Simulation summary

At the r²SCAN+D3(BJ) level, ordered InTe0.5Se0.5 (space group Cm) shows a lattice constant a of 17.59 Å, a lattice constant b of 4.182 Å, a lattice constant c of 7.191 Å, a density of 5.509 g/cm³, a mean distance to the nearest neighbour of 2.701 Å and a β of the conventional cell of 96.02 °.